DFT results

crystal	method	nearest surface Si distance from adsorbate Hf [Å]	shortest Hf-Hf bond length at the adsorbate/surface interface [Å]	nearest surface Hf distance from adsorbate Cl [Å]	longest Hf–Cl bond in the adsorbed species [Å]
HfCl2/HfSi(210) (Si termination, lattice parameters b < c < a)	rev-vdW-DF2	2.54	3.06	2.68	2.44